Simulation summary

PdSnSe2 (R-3m); PET-OMAD-S (machine-learned potential); Hill-averaged shear modulus G_H: 28.90 GPa; isotropic Young's modulus in the Voigt–Reuss–Hill (VRH) scheme: 77.74 GPa; C11: 121.6 GPa; C12: 61.64 GPa; C13: 71.31 GPa; C33: 101.0 GPa
CuHg2GaTe4 (I-42m); LDA; Hill-averaged shear modulus G_H: 19.84 GPa; isotropic Young's modulus in the Voigt–Reuss–Hill (VRH) scheme: 52.86 GPa; C11: 67.97 GPa; C12: 43.94 GPa; C13: 44.71 GPa; C33: 70.19 GPa
Ba2SrAg (P4/mmm); PET-MAD-S 1.6 (machine-learned potential); Hill-averaged shear modulus G_H: 8.79 GPa; isotropic Young's modulus in the Voigt–Reuss–Hill (VRH) scheme: 21.89 GPa; C11: 30.95 GPa; C12: 3.58 GPa; C13: 8.00 GPa; C33: 27.87 GPa
Ca2AgInSe4 (I-42m); PET-OMAD-S (machine-learned potential); Hill-averaged shear modulus G_H: 4.32 GPa; isotropic Young's modulus in the Voigt–Reuss–Hill (VRH) scheme: 12.52 GPa; C11: 45.49 GPa; C12: 39.91 GPa; C13: 36.37 GPa; C33: 46.20 GPa
Cs2BaCaZnSe4 (Cm); PET-OMAD-S (machine-learned potential); Hill-averaged shear modulus G_H: 8.33 GPa; isotropic Young's modulus in the Voigt–Reuss–Hill (VRH) scheme: 21.42 GPa; highest zone-center phonon frequency of the computed cell: 258.6 1/cm; excess enthalpy over a mechanical mixture of C2/m Cs2BaZn2Se4 and C2/m Cs2BaCa2Se4: 7.000 meV per atom; Poisson's ratio (Hill): 0.286; longitudinal sound speed in the polycrystalline material: 2.532 km/s
KRbAg2O4 (Amm2); LDA; Hill-averaged shear modulus G_H: 15.57 GPa; isotropic Young's modulus in the Voigt–Reuss–Hill (VRH) scheme: 41.29 GPa; highest zone-center phonon frequency of the computed cell: 607.4 1/cm; Poisson's ratio (Hill): 0.326; longitudinal sound speed in the polycrystalline material: 3.624 km/s; v_t (polycrystal): 1.842 km/s
Na4LiI5 (Immm); PET-OMat-S (machine-learned potential); Hill-averaged shear modulus G_H: 8.67 GPa; isotropic Young's modulus in the Voigt–Reuss–Hill (VRH) scheme: 21.97 GPa; Poisson's ratio (Hill): 0.267; longitudinal sound speed in the polycrystalline material: 2.734 km/s; v_t (polycrystal): 1.542 km/s; Debye temperature (elastic): 158.6 K
Rb4AuBr3 (Cmmm); PET-OMat-S (machine-learned potential); Hill-averaged shear modulus G_H: 5.68 GPa; isotropic Young's modulus in the Voigt–Reuss–Hill (VRH) scheme: 14.41 GPa; highest zone-center phonon frequency of the computed cell: 83.50 1/cm; Poisson's ratio (Hill): 0.268; longitudinal sound speed in the polycrystalline material: 2.206 km/s; v_t (polycrystal): 1.242 km/s
Mg7Se2Te5 (R3m); PET-MAD-S 1.6 (machine-learned potential); Hill-averaged shear modulus G_H: 13.80 GPa; isotropic Young's modulus in the Voigt–Reuss–Hill (VRH) scheme: 36.94 GPa; C11: 60.40 GPa; C12: 27.89 GPa; C13: 24.82 GPa; C33: 66.84 GPa
NbMo2RuN4 (P3m1); PET-MAD-S 1.6 (machine-learned potential); Hill-averaged shear modulus G_H: 133.7 GPa; isotropic Young's modulus in the Voigt–Reuss–Hill (VRH) scheme: 345.1 GPa; C11: 389.2 GPa; C12: 215.7 GPa; C13: 171.2 GPa; C33: 600.7 GPa
Y2Pt3AuAl2 (P3m1); PET-OMat-S (machine-learned potential); Hill-averaged shear modulus G_H: 46.67 GPa; isotropic Young's modulus in the Voigt–Reuss–Hill (VRH) scheme: 123.9 GPa; C11: 190.9 GPa; C12: 111.1 GPa; C13: 75.62 GPa; C33: 177.0 GPa
CaMg2Al6C6 (P-31m); PET-MAD-S 1.6 (machine-learned potential); Hill-averaged shear modulus G_H: 98.40 GPa; isotropic Young's modulus in the Voigt–Reuss–Hill (VRH) scheme: 236.1 GPa; highest zone-center phonon frequency of the computed cell: 723.2 1/cm; excess enthalpy over a mechanical mixture of P-3m1 MgAl2C2 and P-3m1 CaAl2C2: 14.81 meV per atom; Poisson's ratio (Hill): 0.200; longitudinal sound speed in the polycrystalline material: 9.404 km/s